Simulation summary

Li2TiF6 (P42/mnm) was studied in r2SCAN+D3(BJ)-ATM, where its formation energy equals -3.52 eV atom⁻¹. Within PBEsol, Ba2SrNb3O9 (P-3m1) is found to have a formation energy of -2.96 eV atom⁻¹. Fe4AsP (P4mm) was studied in revPBE (remark: not the ground state; doubtful: it includes the strain energy of another functional's geometry), where its formation energy equals -0.12 eV atom⁻¹. alpha-quartz silicon dioxide was studied in PBE, where its formation energy equals -2.69 eV atom⁻¹. Measurements on it find a formation enthalpy of -910.94 kJ/mol (alpha quartz). MnP-type nickel monosilicide was studied in PBE (remark: doubtful: it includes the strain energy of another functional's geometry), where its formation energy equals -0.48 eV atom⁻¹. As measured, NiSi (Pnma) has a formation enthalpy of -85.772 kJ/mol. GeSi4C (Imm2) was studied in PBE (remark: doubtful: it includes the strain energy of another functional's geometry), where its formation energy equals 0.30 eV atom⁻¹. Within AM05, CoPdSi2 (P2_1/m) (remark: doubtful: it includes the strain energy of another functional's geometry) is found to have a formation energy of -0.63 eV atom⁻¹. GeSb2STe3 (R3m) was studied in LDA, where its formation energy equals -0.12 eV atom⁻¹. ordered Ge0.5Sn0.5O2 (Pmmm) was studied in PBEsol, where its formation energy equals -1.70 eV atom⁻¹. SnPb3Se4 (Pm-3m) was studied in PBEsol, where its formation energy equals -0.51 eV atom⁻¹. Within PBEsol, rock-salt YN (Fm-3m) is found to have a formation energy of -1.88 eV atom⁻¹. Measurements on it find a formation enthalpy of -301 kJ/mol (298 K). Within LDA, InSbSeTe2 (R3m) (remark: doubtful: it includes the strain energy of another functional's geometry) is found to have a formation energy of -0.24 eV atom⁻¹.